First-principles data

We ran DD-PBE0 on HSE06 geometries on a Ni_Ge center in rutile GeO2 (charge -1, spin 1/2, about D2h symmetry, nucleus: Ge with 6 O at 1.87 to 1.94 Å, 3.4 Å from the atom with the most spin, mean of 4 alike) and found that its ⁷³Ge quadrupolar coupling constant is 14.9 MHz and its Voronoi spin population of the atom is 0.001 electrons.